Simulation summary

Within MACE-MPA-0 (machine-learned potential), a neutral missing antimony atom (site 5 of 7) in In7GaAsSb7 (space group Cm) (supercell size: 48 atoms, reference: pure elements) is found to have a formation energy of 1.63 eV.
Within r2SCAN meta-GGA, a neutral Au vacancy in AuAg2In (space group P4/mmm) (32-atom cell, from the pure elements) is found to have a formation energy of 0.62 eV.
Within r2SCAN meta-GGA, the neutral gallium self-interstitial in BaGaP2O8 (space group C2/m) (supercell size: 36 atoms, reference: pure elements) is found to have a formation energy of -6.35 eV.
Within r2SCAN meta-GGA, a neutral missing arsenic atom in Ag2SnAsSe4 (space group P1) (supercell size: 32 atoms, reference: pure elements) (remark: doubtful: the cells may differ in a second way, such as a distortion that only some of them made, so their differences needn't come from the stated change) is found to have a formation energy of 0.00 eV.